Calculated properties

Q: What does PBEsol give for Ge2HgS2Te [No. 164] (under 4.5 GPa)?
A: The calculated band gap is 0.00 eV.

Task: estimate the mBEEF result for V2CoNiSi2 [P-4m2] (-1% biaxial strain in the (001) plane) (remark: doubtful).
Answer: total magnetic moment per atom 0.16 μB per atom

Task: estimate the SevenNet-0 (machine-learned potential) result for NaSc2SbO6 [No. 146].
Answer: VRH shear modulus G 54.78 GPa, aggregate Young's modulus Y (VRH) 142.6 GPa, elastic tensor component C11 212.6 GPa, elastic tensor component C12 101.1 GPa, elastic tensor component C13 69.26 GPa and elastic tensor component C33 181.7 GPa

Q: What does HSE06+D3 give for Sr3Bi2Te6 [No. 166]?
A: The V/N is 35.9 Å³ per atom.

Task: estimate the PBEsol result for Cu2SiTe4 [No. 121].
Answer: heat of formation -0.01 eV atom⁻¹

Task: estimate the r2SCAN+D3(BJ) result for C5H6N2O4 [No. 2] (remark: doubtful).
Answer: conduction-band effective mass 2.97 m₀

Q: What does r2SCAN+D3(BJ) give for C2CuN2Se2 [No. 12]?
A: The V/N is 17.7 Å³ per atom.

Q: What does PBEsol give for HfRh2P2 [No. 164]?
A: The V/N is 15.2 Å³ per atom.

Q: What does HSE06 give for Sr2RuS4 [No. 139] (under 2 GPa)?
A: The electronic density of states near the Fermi level (within about 0.2 eV) is 0.251 states/eV per atom.

Q: What does MGGAC give for In2SnGeGa2Se6 [Amm2] (+0.75% biaxial strain in the (001) plane)?
A: The electronic density of states near the Fermi level (within about 0.4 eV) is 0.340 states/eV per atom.

Q: What does PBEsol give for Fe2MnPd [No. 225] (under 15 GPa)?
A: The average electron speed at the Fermi level is 1.775 10⁵ m/s and the largest single-site spin moment (m_max) is 2.464 μB.

Task: estimate the PBEsol result for SrCu3O4 [No. 65].
Answer: polycrystalline longitudinal sound velocity 5.231 km/s, transverse acoustic velocity vT in polycrystalline form 2.730 km/s and θD from elastic constants 385.4 K